Simulation summary

triclinic C₁₆H₁₃NO [P-1, triclinic]
functional: r²SCAN+rVV10
effective electron mass at 4° to the [1−10] direction: 1.2 m_0
effective electron mass at 21° to the [101] direction: 5.0 m_0
effective electron mass at 8° to the [11−1] direction: 17 m_0

Sc2AsP [P63/mmc]
functional: DFT (r2SCAN)
zz component of the Sc electric-field-gradient tensor in its principal axis system: -1.11 ×10²¹ V/m²
quadrupole asymmetry parameter for scandium: 0.00
absolute value of the nuclear quadrupole coupling constant of scandium: 5.88 MHz
position of the highest-frequency peak in the scandium NQR spectrum: 1.26 MHz
zz component of the As electric-field-gradient tensor in its principal axis system: -0.51 ×10²¹ V/m²
quadrupole asymmetry parameter for arsenic: 0.00

tetragonal La-Ag-Ga compound LaAg₆Ga₂ [P4/mmm, tetragonal]
functional: DFT (r2SCAN)
zz component of the La electric-field-gradient tensor in its principal axis system: 5.89 ×10²¹ V/m²
quadrupole asymmetry parameter for lanthanum: 0.00
absolute value of the nuclear quadrupole coupling constant of lanthanum: 29.3 MHz
position of the highest-frequency peak in the lanthanum NQR spectrum: 6.29 MHz
zz component of the Ga electric-field-gradient tensor in its principal axis system: 2.17 ×10²¹ V/m²
quadrupole asymmetry parameter for gallium: 0.00

tetragonal calcium nickel zinc germanide (Ca₂Ni₃ZnGe₄) [P-4m2, tetragonal]
functional: DFT (r2SCAN)
reflectivity (450 nm): 36 %
reflectivity (550 nm): 51 %
reflectivity (633 nm): 57 %
reflectivity (650 nm): 58 %

orthorhombic Nb-V-W compound NbVW [Imma, orthorhombic]
functional: DFT (r2SCAN)
mean imaginary dielectric constant ε₂ due to interband transitions at wavelengths of 800 to 2500 nm: 33

orthorhombic lithium lanthanum germanide (Li₂La₂Ge₃) [Cmcm, orthorhombic]
functional: DFT (r2SCAN)
remark: metallic, and in good metals electrons carry most of the heat
bulk-to-shear modulus ratio: 1.36
longitudinal sound velocity: 4.72 km s⁻¹
transverse elastic wave velocity vt: 2.87 km s⁻¹
Debye sound velocity vD: 3.17 km s⁻¹
characteristic Debye temperature Θ: 338 K
glass limit of κ_lat: 0.75 W/(m·K)

orthorhombic Sr-Rh-Pt-In compound Sr₂RhPtIn₄ [Amm2, orthorhombic]
functional: DFT (r2SCAN)
B0: 58 GPa

rhombohedral Fe-Ni compound Fe₂Ni₃ [R-3m, rhombohedral]
functional: DFT (r2SCAN)
Fe–Ni nearest-neighbor distance: 2.49 Å
Ni–Ni nearest-neighbor distance: 2.50 Å

monoclinic CuTiTeO₆ [C2/c, monoclinic]
functional: r²SCAN+U
ΔEf: -1.72 eV atom⁻¹

tetragonal Mg-Zn-In compound Mg₂ZnIn₈ [P4/mmm, tetragonal]
functional: DFT (r2SCAN)
Zn 3d PDOS per atom integrated over occupied states: 10
DOS-weighted average of E − EF over occupied Zn 3d states: -7.78 eV
In 5s PDOS per atom integrated over occupied states: 1.3
DOS-weighted average of E − EF over occupied In 5s states: -5.02 eV
In 5p PDOS per atom integrated over occupied states: 2.1
DOS-weighted average of E − EF over occupied In 5p states: -3.43 eV

orthorhombic magnesium cadmium sulfide (MgCd₂S₃) [Cmc2₁, orthorhombic]
functional: DFT (r2SCAN)
m*_DOS (electrons): 0.22 m_0
effective conduction band density of states (300 K): 2.7e+18 cm^-3
spacing of the two lowest CBs: 1.34 eV
mh: 1.6 m_0
valence-band density-of-states effective mass: 2.6 m_0
hole effective density of states (Nv) at 300 K: 1.1e+20 cm^-3

tetragonal silver bismuth chloride (Ag₂BiCl₆) [P4₂/mnm, tetragonal]
functional: r²SCAN+rVV10
Drude plasma frequency: 1.33 eV
r.m.s. Fermi speed: 2.00 ×10⁵ m/s
λ × ρ0: 61.5 ×10⁻¹⁶ Ω m²
ħω_p,min: 0.47 eV
largest principal plasma frequency: 1.59 eV
resistivity scaling figure of merit ρλ for the best axis: 43.5 ×10⁻¹⁶ Ω m²

orthorhombic V-Co-Rh compound V₃Co₂Rh₃ [Pmmm, orthorhombic]
functional: DFT (r2SCAN)
average partial charge on vanadium by Bader partitioning: 1.05 e
average partial charge on cobalt by Bader partitioning: -0.30 e
average partial charge on rhodium by Bader partitioning: -0.85 e

monoclinic scandium gallium aluminum sulfide (ScGaAl₂S₆) [C2/c, monoclinic]
functional: DFT (r2SCAN)
centroid of the occupied S 3p PDOS (E_VBM = 0): -2.54 eV

cubic barium indium protactinium oxide (Ba₂InPaO₆) [Fm-3m, cubic]
functional: DFT (r2SCAN)
mean Bader basin volume V_Bader of Ba: 24.0 Å³
mean Bader basin volume V_Bader of In: 11.2 Å³
mean Bader basin volume V_Bader of Pa: 14.9 Å³
mean Bader basin volume V_Bader of O: 14.5 Å³

triclinic RbPdH₂F₈ [P-1, triclinic]
functional: hybrid DFT (HSE06)
computed energy band gap: 1.66 eV

orthorhombic La-Ir-Al compound LaIrAl₄ [Pmma, orthorhombic]
functional: DFT (r2SCAN)
ρλ figure of merit along the worst transport axis: 54.1 ×10⁻¹⁶ Ω m²

orthorhombic rubidium lithium bismuth selenide (RbLiBi₂Se₄) [Cmcm, orthorhombic]
functional: r²SCAN+rVV10
ΔEf: -0.86 eV atom⁻¹

orthorhombic Pt-Au-Zn compound PtAuZn₂ [Cmmm, orthorhombic]
functional: DFT (r2SCAN)
zz component of the Zn electric-field-gradient tensor in its principal axis system: -3.50 ×10²¹ V/m²
quadrupole asymmetry parameter for zinc: 0.60
absolute value of the nuclear quadrupole coupling constant of zinc: 10.3 MHz
position of the highest-frequency peak in the zinc NQR spectrum: 2.92 MHz

α-Ta2C [P-3m1]
functional: DFT (r2SCAN)
lightness (L*): 76
CIELAB a* (+ red, − green): 0.00
colour coordinate b*: 3
C*ab: 3

orthorhombic Sc-Ni-Al compound Sc₆Ni₂Al [Immm, orthorhombic]
functional: DFT (r2SCAN)
volume: 19.8 Å³ per atom

MgCdGe2P4 [I-4]
functional: DFT (r2SCAN)
bulk-to-shear modulus ratio: 1.96
longitudinal sound velocity: 5.68 km s⁻¹
transverse elastic wave velocity vt: 3.13 km s⁻¹
Debye sound velocity vD: 3.48 km s⁻¹
characteristic Debye temperature Θ: 369 K
glass limit of κ_lat: 0.84 W/(m·K)

Ba2SrWN4 [Pmn21]
functional: DFT (r2SCAN)
m*_DOS (electrons): 1.2 m_0
effective conduction band density of states (300 K): 3.2e+19 cm^-3
spacing of the two lowest CBs: 0.23 eV
mh: 1.3 m_0
valence-band density-of-states effective mass: 1.3 m_0
hole effective density of states (Nv) at 300 K: 3.9e+19 cm^-3

triclinic C₇H₁₂N₂O₃ [P-1, triclinic]
functional: r²SCAN+rVV10 shifted to the HSE06 gap
n(0): 1.61
high-frequency relative permittivity: 2.59
n(589 nm): 1.63
Δn (long-wavelength limit): 0.117
refractive-index anisotropy at 589 nm: 0.125
reciprocal dispersive power: 51

monoclinic potassium cerium yttrium sulfide (K₂CeYS₄) [P2/m, monoclinic]
functional: r²SCAN+rVV10
magnetic moment at the Ce site: 0.99 μ_B

monoclinic silver palladium fluoride (Ag₃PdF₇) [Cm, monoclinic]
functional: DFT (r2SCAN)
me* (12° from a*): 1.9 m_0
electron effective mass me* along the b direction: 3.5 m_0
effective mass of electrons at an angle of 12° to the crystallographic c axis: 4.0 m_0

LiTiO2 [Fddd]
functional: r²SCAN+U
C11: 391 GPa
C12: 107 GPa
C13: 57.6 GPa
C22: 398 GPa
C23: 39.0 GPa
C33: 166 GPa

monoclinic La-Pd-Au compound LaPdAu₁₁ [C2/m, monoclinic]
functional: DFT (r2SCAN)
B0: 130 GPa

orthorhombic samarium erbium chromium oxide (SmErCr₂O₈) [F222, orthorhombic]
functional: hybrid DFT (HSE06)
remark: 4f levels left out
computed min. direct gap: 2.30 eV

orthorhombic barium copper phosphide (BaCu₄P₂) [Cmmm, orthorhombic]
functional: DFT (r2SCAN)
C11: 158 GPa
C12: 60.8 GPa
C13: 17.6 GPa
C22: 108 GPa
C23: 53.2 GPa
C33: 154 GPa

Ba3SnNb2O9 [P-3m1]
functional: r²SCAN+SOC
VB spin splitting: 0.00 meV
valence-band spin-splitting coefficient α: 0.00 eV Å
spin-orbit split-off energy of the conduction band: 0.091 eV
spin splitting of the conduction band: 0.00 meV
conduction band spin splitting parameter αc: 0.00 eV Å

cubic Ti-Ag-Zn compound TiAgZn₂ [Fm-3m, cubic]
functional: DFT (r2SCAN)
ε″ (interband, 3 eV): 11
ε″ (interband, 5 eV): 12